Relaxed structures from a DFT study of SiH2CH3 adsorbed on Si-terminated IrSi(011) (axes b < a < c) precovered with 19.1 Ir per nm²

They can include metastable forms and reference structures, such as a clean host or a free molecule. Learned potentials proposed many of the starting structures, and made any amorphous part.

A slab (CH5Ir78Si49), relaxed in rev-vdW-DF2 with the first 48 atoms held:
133
Lattice="13.176 0 0 -5.5698 11.9409 0 0 0 27.5" pbc="T T F"
Si 6.923 2.416 6
Si -0.296 2.818 6
Si 2.237 5.401 6
Si 8.194 5.803 6
Si -2.449 8.386 6
Si 3.507 8.788 6
Si 6.04 11.371 6
Si -1.179 11.774 6
Ir 0.398 0.6 6.788
Ir 4.62 2.107 6.788
Ir 8.888 3.585 6.788
Ir -0.066 5.092 6.788
Ir 4.201 6.571 6.788
Ir 8.423 8.078 6.788
Ir -0.485 9.556 6.788
Ir 3.737 11.063 6.788
Ir 6.696 0.194 7.05
Ir 10.963 1.672 7.05
Ir 2.009 3.179 7.05
Ir 6.277 4.657 7.05
Ir -2.677 6.164 7.05
Ir 1.59 7.643 7.05
Ir 5.812 9.15 7.05
Ir -3.096 10.628 7.05
Si 2.703 0.961 7.837
Si 8.66 1.364 7.837
Si 11.193 3.947 7.837
Si 3.973 4.349 7.837
Si 6.506 6.932 7.837
Si -0.713 7.334 7.837
Si 1.82 9.917 7.837
Si 7.777 10.319 7.837
Si 12.434 0.724 8.916
Si 5.215 1.126 8.916
Si 7.747 3.709 8.916
Si 0.528 4.111 8.916
Si 3.061 6.694 8.916
Si 9.018 7.096 8.916
Si -1.625 9.68 8.916
Si 4.331 10.082 8.916
Ir 10.131 0.415 9.704
Ir 1.222 1.894 9.704
Ir 5.444 3.401 9.704
Ir 9.712 4.879 9.704
Ir 0.758 6.386 9.704
Ir 5.025 7.864 9.704
Ir -3.929 9.371 9.704
Ir 0.339 10.849 9.704
Ir 7.534 1.534 9.909
Ir -1.838 7.508 9.911
Ir -2.279 11.905 9.949
Ir -1.372 3.009 10.039
Ir 2.866 4.499 9.974
Ir 7.092 5.937 9.951
Ir 2.437 8.977 10.047
Ir 6.667 10.468 9.99
Si -1.23 5.345 10.728
Si 2.578 11.312 10.734
Si 3.541 2.248 10.781
Si 9.49 2.662 10.8
Si 4.843 5.618 10.827
Si 7.335 8.221 10.804
Si 0.124 8.628 10.806
Si -4.529 11.591 10.826
Si 8.576 5.064 11.743
Si -0.789 11.026 11.748
Si 0.091 2.007 11.817
Si 1.346 5.401 11.817
Si 3.92 7.976 11.834
Si 5.159 11.376 11.825
Si 6.082 2.601 11.853
Si -3.293 8.577 11.859
Ir 6.806 0.392 12.567
Ir 10.9 1.687 12.612
Ir 2.063 3.213 12.551
Ir -2.572 6.372 12.571
Ir 1.537 7.642 12.626
Ir 5.883 9.214 12.622
Ir -0.61 4.194 12.682
Ir 3.199 10.158 12.689
Ir 8.255 2.833 12.832
Ir 6.311 4.896 12.783
Ir -1.11 8.806 12.838
Ir -3.053 10.867 12.773
Ir 4.25 1.44 12.902
Ir 3.597 5.784 12.877
Ir 8.054 7.416 12.923
Ir 7.424 11.778 12.894
Si 8.883 0.634 13.721
Si -0.486 6.601 13.717
Si 4.425 3.629 13.758
Si 8.219 9.617 13.775
Si 2.045 1.057 13.872
Si 5.866 7.019 13.913
Si 10.626 3.696 13.991
Si 1.247 9.649 13.987
Ir 8.78 5.095 14.122
Ir -0.58 11.067 14.135
Ir -0.008 2.164 14.416
Ir 3.807 8.107 14.422
Ir 11.062 0.566 15.056
Ir 2.259 3.999 15.114
Ir 1.705 6.52 15.084
Ir -0.216 4.712 15.237
Ir 6.01 9.944 15.213
Ir 3.562 10.685 15.238
Ir 6.704 2.216 15.288
Ir -2.653 8.174 15.289
Ir 6.391 4.996 15.514
Ir -2.936 10.97 15.511
Ir -5.364 11.737 15.735
Ir 4.579 0.758 16.023
Ir 10.614 5.488 16.011
Ir 3.987 5.835 15.971
Ir 8.388 6.708 16.022
Ir 1.231 11.469 16.036
Ir 8.867 1.282 16.071
Ir 2.168 1.637 16.097
Ir 11.034 2.927 16.101
Ir 4.532 3.282 16.073
Ir -0.492 7.246 16.066
Ir 5.999 7.608 16.149
Ir 1.684 8.903 16.098
Ir 8.359 9.247 16.068
Ir 8.563 3.849 16.371
Ir -0.799 9.807 16.389
Si 3.8 6.174 18.306
H 2.248 8.14 18.418
H 3.954 8.691 18.417
H 2.78 5.215 18.847
C 3.267 7.92 18.794
H 5.102 5.872 18.988
H 3.226 7.995 19.893

A slab (CH5Ir78Si49), relaxed in rev-vdW-DF2 with the first 48 atoms held:
133
Lattice="13.176 0 0 -5.5698 11.9409 0 0 0 27.5" pbc="T T F"
Si 6.923 2.416 6
Si -0.296 2.818 6
Si 2.237 5.401 6
Si 8.194 5.803 6
Si -2.449 8.386 6
Si 3.507 8.788 6
Si 6.04 11.371 6
Si -1.179 11.774 6
Ir 0.398 0.6 6.788
Ir 4.62 2.107 6.788
Ir 8.888 3.585 6.788
Ir -0.066 5.092 6.788
Ir 4.201 6.571 6.788
Ir 8.423 8.078 6.788
Ir -0.485 9.556 6.788
Ir 3.737 11.063 6.788
Ir 6.696 0.194 7.05
Ir 10.963 1.672 7.05
Ir 2.009 3.179 7.05
Ir 6.277 4.657 7.05
Ir -2.677 6.164 7.05
Ir 1.59 7.643 7.05
Ir 5.812 9.15 7.05
Ir -3.096 10.628 7.05
Si 2.703 0.961 7.837
Si 8.66 1.364 7.837
Si 11.193 3.947 7.837
Si 3.973 4.349 7.837
Si 6.506 6.932 7.837
Si -0.713 7.334 7.837
Si 1.82 9.917 7.837
Si 7.777 10.319 7.837
Si 12.434 0.724 8.916
Si 5.215 1.126 8.916
Si 7.747 3.709 8.916
Si 0.528 4.111 8.916
Si 3.061 6.694 8.916
Si 9.018 7.096 8.916
Si -1.625 9.68 8.916
Si 4.331 10.082 8.916
Ir 10.131 0.415 9.704
Ir 1.222 1.894 9.704
Ir 5.444 3.401 9.704
Ir 9.712 4.879 9.704
Ir 0.758 6.386 9.704
Ir 5.025 7.864 9.704
Ir -3.929 9.371 9.704
Ir 0.339 10.849 9.704
Ir 7.521 1.526 9.907
Ir -1.839 7.498 9.911
Ir -2.273 11.927 9.936
Ir -1.368 2.992 10.012
Ir 2.864 4.494 10.045
Ir 7.113 5.957 9.985
Ir 2.437 8.972 10.017
Ir 6.667 10.471 9.958
Si -1.205 5.307 10.694
Si 2.562 11.312 10.722
Si 9.475 2.652 10.794
Si 4.885 5.606 10.807
Si 7.324 8.247 10.772
Si 0.121 8.641 10.752
Si -4.53 11.597 10.792
Si 3.52 2.242 10.853
Si -0.795 11.06 11.738
Si 0.128 1.983 11.819
Si 8.555 5.002 11.778
Si 1.319 5.321 11.817
Si 3.896 7.943 11.811
Si -3.329 8.531 11.844
Si 5.153 11.327 11.799
Si 6.062 2.593 11.877
Ir 10.894 1.639 12.542
Ir -2.635 6.29 12.477
Ir 1.505 7.598 12.52
Ir 5.89 9.165 12.541
Ir 6.804 0.414 12.614
Ir 3.191 10.126 12.646
Ir -3.058 10.804 12.65
Ir 2.056 3.216 12.738
Ir -0.652 4.142 12.688
Ir 6.31 4.87 12.812
Ir 3.57 5.739 12.786
Ir -1.114 8.746 12.754
Ir 7.395 11.716 12.841
Ir 8.278 2.826 12.879
Ir 8.032 7.367 12.892
Ir 4.233 1.398 12.975
Si -0.514 6.518 13.618
Si 8.958 0.561 13.666
Si 4.362 3.631 13.787
Si 5.856 7.03 13.875
Si 8.002 9.546 13.902
Si 1.248 9.555 13.924
Si 2.058 0.873 13.956
Si 10.547 3.591 13.951
Ir -0.57 10.954 14.109
Ir 8.798 5.106 14.245
Ir -0.007 2.045 14.384
Ir 3.746 8.018 14.378
Ir -3.141 7.522 14.948
Ir 11.141 0.39 15.009
Ir 1.582 6.434 14.976
Ir -0.365 4.642 15.24
Ir 3.51 10.557 15.186
Ir 6.655 2.036 15.251
Ir -2.935 10.095 15.308
Ir 2.012 3.796 15.39
Ir 6.373 4.748 15.523
Ir 3.89 5.549 15.514
Ir -5.187 11.424 15.545
Ir 5.87 9.806 15.552
Ir -0.721 7.301 15.857
Ir 4.451 0.566 15.958
Ir 8.879 1.129 15.997
Ir 10.993 2.774 16.023
Ir 1.538 8.765 16.03
Ir 4.451 3.109 16.052
Ir 5.78 7.284 16.149
Ir 1.231 11.4 16.055
Ir 2.104 1.392 16.186
Ir 10.594 5.346 16.271
Ir 8.542 3.649 16.403
Ir 8.179 6.318 16.381
Ir 8.233 8.914 16.418
Ir -0.762 9.868 16.476
H 8.474 7.713 17.626
Si 6.504 9.815 17.807
H 6.75 11.128 18.49
H 5.325 7.74 18.695
C 5.596 8.744 19.065
H 4.669 9.26 19.364
H 6.227 8.621 19.96

A slab (CH5Ir78Si49), relaxed in rev-vdW-DF2 with the first 48 atoms held:
133
Lattice="13.176 0 0 -5.5698 11.9409 0 0 0 27.5" pbc="T T F"
Si 6.923 2.416 6
Si -0.296 2.818 6
Si 2.237 5.401 6
Si 8.194 5.803 6
Si -2.449 8.386 6
Si 3.507 8.788 6
Si 6.04 11.371 6
Si -1.179 11.774 6
Ir 0.398 0.6 6.788
Ir 4.62 2.107 6.788
Ir 8.888 3.585 6.788
Ir -0.066 5.092 6.788
Ir 4.201 6.571 6.788
Ir 8.423 8.078 6.788
Ir -0.485 9.556 6.788
Ir 3.737 11.063 6.788
Ir 6.696 0.194 7.05
Ir 10.963 1.672 7.05
Ir 2.009 3.179 7.05
Ir 6.277 4.657 7.05
Ir -2.677 6.164 7.05
Ir 1.59 7.643 7.05
Ir 5.812 9.15 7.05
Ir -3.096 10.628 7.05
Si 2.703 0.961 7.837
Si 8.66 1.364 7.837
Si 11.193 3.947 7.837
Si 3.973 4.349 7.837
Si 6.506 6.932 7.837
Si -0.713 7.334 7.837
Si 1.82 9.917 7.837
Si 7.777 10.319 7.837
Si 12.434 0.724 8.916
Si 5.215 1.126 8.916
Si 7.747 3.709 8.916
Si 0.528 4.111 8.916
Si 3.061 6.694 8.916
Si 9.018 7.096 8.916
Si -1.625 9.68 8.916
Si 4.331 10.082 8.916
Ir 10.131 0.415 9.704
Ir 1.222 1.894 9.704
Ir 5.444 3.401 9.704
Ir 9.712 4.879 9.704
Ir 0.758 6.386 9.704
Ir 5.025 7.864 9.704
Ir -3.929 9.371 9.704
Ir 0.339 10.849 9.704
Ir 7.538 1.54 9.919
Ir 7.098 5.944 9.94
Ir -1.841 7.5 9.911
Ir -1.352 3.023 10.036
Ir 2.867 4.501 10.005
Ir 2.438 8.99 10.038
Ir 6.665 10.459 9.976
Ir -2.278 11.916 9.961
Si -1.237 5.352 10.749
Si 2.579 11.318 10.73
Si 3.524 2.256 10.822
Si 9.51 2.671 10.781
Si 4.848 5.633 10.823
Si 7.331 8.228 10.802
Si 0.096 8.639 10.832
Si -4.53 11.593 10.845
Si 8.597 5.098 11.745
Si 0.168 2.054 11.831
Si 1.374 5.427 11.825
Si 3.947 8.018 11.821
Si -0.767 11.045 11.771
Si 5.217 11.406 11.821
Si 6.081 2.601 11.858
Si -3.253 8.588 11.872
Ir 6.832 0.411 12.589
Ir 10.945 1.725 12.58
Ir -2.551 6.382 12.63
Ir 1.549 7.691 12.585
Ir 2.125 3.298 12.689
Ir -0.582 4.223 12.707
Ir 6.295 4.894 12.73
Ir 5.937 9.277 12.663
Ir 3.232 10.184 12.686
Ir 8.281 2.849 12.807
Ir -3.012 10.871 12.805
Ir 4.268 1.433 12.929
Ir 3.62 5.846 12.899
Ir 8.066 7.405 12.893
Ir -1.084 8.799 12.939
Ir 7.492 11.847 12.958
Si 8.964 0.656 13.671
Si -0.424 6.578 13.701
Si 8.229 9.62 13.736
Si 4.423 3.661 13.768
Si 2.082 1.068 13.918
Si 10.605 3.729 13.949
Si 5.901 7.004 13.889
Si 1.28 9.664 13.974
Ir 8.759 5.101 14.125
Ir -0.536 11.077 14.175
Ir 3.866 8.136 14.402
Ir 0.036 2.22 14.452
Ir 11.161 0.553 15.025
Ir 1.727 6.578 15.045
Ir 6.692 2.133 15.236
Ir 3.635 10.709 15.203
Ir 2.147 3.982 15.321
Ir -0.287 4.799 15.291
Ir 6.023 9.874 15.32
Ir 6.497 4.922 15.533
Ir -2.461 8.135 15.514
Ir -2.861 10.886 15.546
Ir 4.064 5.716 15.641
Ir -5.294 11.658 15.696
Ir 8.927 1.298 15.998
Ir 11.072 2.933 16.042
Ir 4.528 3.226 16.043
Ir 8.439 9.174 15.992
Ir 4.628 0.676 16.114
Ir 8.535 6.642 16.093
Ir 6.099 7.486 16.125
Ir 1.812 8.945 16.076
Ir 1.339 11.495 16.068
Ir 2.211 1.573 16.153
Ir 8.623 3.827 16.402
Ir -2.477 5.447 16.491
Ir -0.269 7.284 16.46
Ir -0.676 9.915 16.551
H -0.205 8.463 17.687
Si -1.114 5.978 18.287
H 0.621 4.178 18.352
C 0.101 4.801 19.093
H -1.783 6.781 19.363
H 0.848 5.372 19.667
H -0.443 4.149 19.796

A slab (CH5Ir78Si49), relaxed in rev-vdW-DF2 with the first 48 atoms held:
133
Lattice="13.176 0 0 -5.5698 11.9409 0 0 0 27.5" pbc="T T F"
Si 6.923 2.416 6
Si -0.296 2.818 6
Si 2.237 5.401 6
Si 8.194 5.803 6
Si -2.449 8.386 6
Si 3.507 8.788 6
Si 6.04 11.371 6
Si -1.179 11.774 6
Ir 0.398 0.6 6.788
Ir 4.62 2.107 6.788
Ir 8.888 3.585 6.788
Ir -0.066 5.092 6.788
Ir 4.201 6.571 6.788
Ir 8.423 8.078 6.788
Ir -0.485 9.556 6.788
Ir 3.737 11.063 6.788
Ir 6.696 0.194 7.05
Ir 10.963 1.672 7.05
Ir 2.009 3.179 7.05
Ir 6.277 4.657 7.05
Ir -2.677 6.164 7.05
Ir 1.59 7.643 7.05
Ir 5.812 9.15 7.05
Ir -3.096 10.628 7.05
Si 2.703 0.961 7.837
Si 8.66 1.364 7.837
Si 11.193 3.947 7.837
Si 3.973 4.349 7.837
Si 6.506 6.932 7.837
Si -0.713 7.334 7.837
Si 1.82 9.917 7.837
Si 7.777 10.319 7.837
Si 12.434 0.724 8.916
Si 5.215 1.126 8.916
Si 7.747 3.709 8.916
Si 0.528 4.111 8.916
Si 3.061 6.694 8.916
Si 9.018 7.096 8.916
Si -1.625 9.68 8.916
Si 4.331 10.082 8.916
Ir 10.131 0.415 9.704
Ir 1.222 1.894 9.704
Ir 5.444 3.401 9.704
Ir 9.712 4.879 9.704
Ir 0.758 6.386 9.704
Ir 5.025 7.864 9.704
Ir -3.929 9.371 9.704
Ir 0.339 10.849 9.704
Ir 7.52 1.525 9.905
Ir -1.835 7.5 9.908
Ir -2.268 11.927 9.941
Ir -1.369 2.989 10.017
Ir 2.862 4.497 10.047
Ir 7.106 5.947 9.986
Ir 2.433 8.973 10.028
Ir 6.668 10.483 9.987
Si -1.199 5.307 10.682
Si 7.327 8.245 10.738
Si 2.562 11.31 10.726
Si 9.473 2.649 10.791
Si 4.879 5.597 10.821
Si 0.115 8.641 10.776
Si -4.518 11.608 10.78
Si 3.519 2.247 10.859
Si -0.795 11.028 11.741
Si 0.141 1.996 11.821
Si 8.547 4.984 11.784
Si 1.32 5.344 11.822
Si 3.885 7.952 11.806
Si -3.308 8.495 11.82
Si 5.145 11.338 11.798
Si 6.049 2.585 11.879
Ir -2.64 6.253 12.45
Ir 6.8 0.415 12.598
Ir 10.902 1.647 12.552
Ir 1.502 7.618 12.552
Ir 5.883 9.161 12.566
Ir -3.081 10.79 12.643
Ir 2.057 3.235 12.745
Ir -0.654 4.151 12.679
Ir 3.204 10.149 12.667
Ir 6.297 4.835 12.837
Ir 3.574 5.754 12.815
Ir 8.019 7.323 12.824
Ir -1.134 8.721 12.792
Ir 7.392 11.734 12.816
Ir 8.289 2.825 12.886
Ir 4.216 1.38 12.984
Si 8.953 0.55 13.648
Si -0.524 6.507 13.633
Si 8.16 9.547 13.723
Si 4.35 3.611 13.814
Si 5.821 6.995 13.834
Si 10.522 3.625 13.923
Si 2.051 0.872 13.991
Si 1.311 9.561 14.017
Ir -0.532 10.933 14.093
Ir 8.762 5.121 14.276
Ir -0.022 2.086 14.381
Ir 3.717 8.043 14.385
Ir -3.171 7.559 14.935
Ir 11.116 0.426 14.997
Ir 1.571 6.479 14.99
Ir 6.607 2.092 15.195
Ir -0.386 4.671 15.232
Ir 5.904 9.801 15.176
Ir -2.927 10.193 15.333
Ir 3.505 10.605 15.252
Ir 2.003 3.859 15.388
Ir 3.885 5.586 15.53
Ir -5.202 11.497 15.503
Ir 6.342 4.821 15.592
Ir 4.353 0.585 15.89
Ir 8.857 1.194 15.948
Ir -0.787 7.404 15.908
Ir 10.977 2.831 16.012
Ir 8.13 8.923 16.023
Ir 4.431 3.141 16.089
Ir 5.812 7.414 16.084
Ir 1.189 11.531 16.053
Ir 2.045 1.472 16.212
Ir 1.607 8.83 16.188
Ir 10.561 5.376 16.259
Ir 8.512 3.691 16.444
Ir 8.172 6.377 16.399
Ir -0.759 9.964 16.494
Si 0.504 7.413 17.948
H 1.916 8.291 17.923
H 1.065 6.088 18.352
H -0.87 9.139 19.166
C -0.474 8.135 19.388
H -1.327 7.478 19.615
H 0.169 8.207 20.279

A slab (CH5Ir78Si49), relaxed in rev-vdW-DF2 with the first 48 atoms held:
133
Lattice="13.176 0 0 -5.5698 11.9409 0 0 0 27.5" pbc="T T F"
Si 6.923 2.416 6
Si -0.296 2.818 6
Si 2.237 5.401 6
Si 8.194 5.803 6
Si -2.449 8.386 6
Si 3.507 8.788 6
Si 6.04 11.371 6
Si -1.179 11.774 6
Ir 0.398 0.6 6.788
Ir 4.62 2.107 6.788
Ir 8.888 3.585 6.788
Ir -0.066 5.092 6.788
Ir 4.201 6.571 6.788
Ir 8.423 8.078 6.788
Ir -0.485 9.556 6.788
Ir 3.737 11.063 6.788
Ir 6.696 0.194 7.05
Ir 10.963 1.672 7.05
Ir 2.009 3.179 7.05
Ir 6.277 4.657 7.05
Ir -2.677 6.164 7.05
Ir 1.59 7.643 7.05
Ir 5.812 9.15 7.05
Ir -3.096 10.628 7.05
Si 2.703 0.961 7.837
Si 8.66 1.364 7.837
Si 11.193 3.947 7.837
Si 3.973 4.349 7.837
Si 6.506 6.932 7.837
Si -0.713 7.334 7.837
Si 1.82 9.917 7.837
Si 7.777 10.319 7.837
Si 12.434 0.724 8.916
Si 5.215 1.126 8.916
Si 7.747 3.709 8.916
Si 0.528 4.111 8.916
Si 3.061 6.694 8.916
Si 9.018 7.096 8.916
Si -1.625 9.68 8.916
Si 4.331 10.082 8.916
Ir 10.131 0.415 9.704
Ir 1.222 1.894 9.704
Ir 5.444 3.401 9.704
Ir 9.712 4.879 9.704
Ir 0.758 6.386 9.704
Ir 5.025 7.864 9.704
Ir -3.929 9.371 9.704
Ir 0.339 10.849 9.704
Ir 7.538 1.54 9.918
Ir 7.099 5.944 9.939
Ir -1.842 7.5 9.91
Ir -1.353 3.023 10.036
Ir 2.868 4.503 10.011
Ir 2.437 8.989 10.037
Ir 6.666 10.461 9.978
Ir -2.277 11.916 9.961
Si -1.238 5.351 10.75
Si 2.579 11.317 10.729
Si 3.524 2.255 10.822
Si 9.51 2.67 10.78
Si 4.852 5.633 10.82
Si 7.333 8.228 10.802
Si 0.094 8.638 10.831
Si -4.528 11.593 10.844
Si 8.597 5.097 11.744
Si 0.167 2.053 11.831
Si 1.369 5.424 11.825
Si 3.944 8.017 11.819
Si -0.768 11.043 11.771
Si 5.214 11.404 11.821
Si 6.08 2.599 11.858
Si -3.253 8.586 11.872
Ir 6.831 0.408 12.587
Ir 10.944 1.722 12.578
Ir -2.552 6.382 12.63
Ir 1.547 7.688 12.583
Ir 2.122 3.295 12.692
Ir -0.583 4.222 12.709
Ir 6.295 4.892 12.727
Ir 5.934 9.273 12.66
Ir 3.23 10.182 12.685
Ir 8.28 2.846 12.804
Ir -3.012 10.87 12.806
Ir 4.268 1.432 12.929
Ir 3.616 5.84 12.889
Ir 8.066 7.404 12.894
Ir -1.083 8.797 12.94
Ir 7.489 11.843 12.952
Si 8.961 0.654 13.671
Si -0.428 6.575 13.708
Si 8.228 9.619 13.735
Si 4.423 3.66 13.77
Si 2.081 1.066 13.919
Si 5.9 7.002 13.888
Si 10.604 3.723 13.952
Si 1.276 9.662 13.972
Ir 8.759 5.096 14.122
Ir -0.538 11.077 14.175
Ir 3.863 8.132 14.396
Ir 0.034 2.216 14.451
Ir 11.158 0.551 15.023
Ir 1.723 6.575 15.043
Ir 6.691 2.134 15.24
Ir 3.632 10.704 15.202
Ir 2.145 3.979 15.32
Ir -0.286 4.792 15.295
Ir 6.021 9.872 15.316
Ir 6.496 4.921 15.53
Ir -2.463 8.133 15.513
Ir -2.862 10.885 15.546
Ir 4.061 5.711 15.628
Ir -5.297 11.655 15.692
Ir 8.926 1.293 15.999
Ir 11.073 2.93 16.044
Ir 4.525 3.223 16.045
Ir 8.437 9.173 15.992
Ir 4.628 0.674 16.115
Ir 8.529 6.641 16.088
Ir 6.093 7.484 16.123
Ir 1.809 8.942 16.074
Ir 1.339 11.493 16.067
Ir 2.209 1.57 16.153
Ir 8.62 3.821 16.4
Ir -2.483 5.446 16.479
Ir -0.273 7.281 16.46
Ir -0.676 9.914 16.551
H -0.191 8.468 17.679
Si -1.161 6.013 18.293
H -0.173 5.035 18.852
H -2.659 7.717 19.317
C -1.962 6.958 19.698
H -2.514 6.256 20.343
H -1.191 7.45 20.311

A slab (CH5Ir78Si49), relaxed in rev-vdW-DF2 with the first 48 atoms held:
133
Lattice="13.176 0 0 -5.5698 11.9409 0 0 0 27.5" pbc="T T F"
Si 6.923 2.416 6
Si -0.296 2.818 6
Si 2.237 5.401 6
Si 8.194 5.803 6
Si -2.449 8.386 6
Si 3.507 8.788 6
Si 6.04 11.371 6
Si -1.179 11.774 6
Ir 0.398 0.6 6.788
Ir 4.62 2.107 6.788
Ir 8.888 3.585 6.788
Ir -0.066 5.092 6.788
Ir 4.201 6.571 6.788
Ir 8.423 8.078 6.788
Ir -0.485 9.556 6.788
Ir 3.737 11.063 6.788
Ir 6.696 0.194 7.05
Ir 10.963 1.672 7.05
Ir 2.009 3.179 7.05
Ir 6.277 4.657 7.05
Ir -2.677 6.164 7.05
Ir 1.59 7.643 7.05
Ir 5.812 9.15 7.05
Ir -3.096 10.628 7.05
Si 2.703 0.961 7.837
Si 8.66 1.364 7.837
Si 11.193 3.947 7.837
Si 3.973 4.349 7.837
Si 6.506 6.932 7.837
Si -0.713 7.334 7.837
Si 1.82 9.917 7.837
Si 7.777 10.319 7.837
Si 12.434 0.724 8.916
Si 5.215 1.126 8.916
Si 7.747 3.709 8.916
Si 0.528 4.111 8.916
Si 3.061 6.694 8.916
Si 9.018 7.096 8.916
Si -1.625 9.68 8.916
Si 4.331 10.082 8.916
Ir 10.131 0.415 9.704
Ir 1.222 1.894 9.704
Ir 5.444 3.401 9.704
Ir 9.712 4.879 9.704
Ir 0.758 6.386 9.704
Ir 5.025 7.864 9.704
Ir -3.929 9.371 9.704
Ir 0.339 10.849 9.704
Ir 7.532 1.517 9.92
Ir -1.833 7.511 9.915
Ir -2.277 11.914 9.946
Ir -1.364 3.02 10.03
Ir 2.862 4.496 9.976
Ir 7.091 5.938 9.96
Ir 2.429 8.972 10.016
Ir 6.666 10.47 9.98
Si -1.219 5.347 10.72
Si 3.537 2.258 10.807
Si 9.479 2.655 10.813
Si 4.828 5.633 10.839
Si 7.338 8.223 10.783
Si 0.14 8.631 10.811
Si 2.575 11.288 10.783
Si -4.538 11.609 10.809
Si -0.766 11.064 11.731
Si 0.133 2.045 11.818
Si 8.577 5.038 11.756
Si 1.387 5.47 11.832
Si 3.911 8.043 11.838
Si -3.282 8.556 11.84
Si 5.178 11.41 11.824
Si 6.11 2.604 11.865
Ir 6.804 0.418 12.646
Ir 10.949 1.723 12.566
Ir 2.1 3.292 12.628
Ir -2.571 6.353 12.559
Ir 5.906 9.239 12.6
Ir -0.581 4.235 12.687
Ir 1.559 7.722 12.689
Ir -3.057 10.867 12.722
Ir 6.329 4.886 12.791
Ir -1.119 8.807 12.817
Ir 3.248 10.269 12.807
Ir 4.251 1.455 12.93
Ir 8.298 2.803 12.903
Ir 3.647 5.854 12.931
Ir 8.054 7.412 12.899
Ir 7.45 11.801 12.897
Si -0.494 6.635 13.725
Si 8.268 9.611 13.727
Si 8.949 0.552 13.761
Si 4.412 3.66 13.774
Si 5.823 7.049 13.836
Si 2.053 1.058 13.88
Si 10.623 3.714 13.945
Ir 8.782 5.109 14.145
Si 1.322 9.747 14.092
Ir -0.636 11.051 14.095
Ir -0.001 2.192 14.401
Ir 3.762 8.148 14.446
Ir 11.052 0.625 15.008
Ir 1.666 6.527 15.103
Ir 2.181 3.964 15.223
Ir -0.264 4.737 15.243
Ir 5.989 9.932 15.153
Ir 6.661 2.154 15.348
Ir -2.717 8.165 15.285
Ir 6.391 4.99 15.513
Ir -2.992 10.949 15.462
Ir 3.655 10.577 15.739
Ir -5.406 11.738 15.707
Ir 3.977 5.769 15.81
Ir 1.185 11.45 15.916
Ir 4.509 0.738 16.003
Ir 8.352 6.707 16.042
Ir 8.281 9.245 16.032
Ir 8.908 1.391 16.127
Ir 2.099 1.596 16.126
Ir 11.025 2.974 16.074
Ir 4.519 3.278 16.068
Ir 10.58 5.506 16.072
Ir -0.554 7.232 16.093
Ir 5.94 7.571 16.082
Ir 1.569 8.836 16.221
Ir -0.852 9.79 16.325
Ir 8.535 3.882 16.423
H 3.186 9.388 16.895
Si 3.657 11.712 17.818
H 6.109 11.9 18.278
H 2.483 11.528 18.733
C 5.203 11.741 18.879
H 5.291 10.777 19.407
H 10.687 0.597 19.635
